Computed values

Formula & Space group & Method & Remark & Highest zone-center phonon [cm⁻¹] \\
\hline
Ge3Sb4 & P63/m & PET-OMat-S (machine-learned potential) & without LO-TO splitting & 202 \\
Ru$_{2}$FeSn & #225 & DFT (PBEsol) & without LO-TO splitting & 224 \\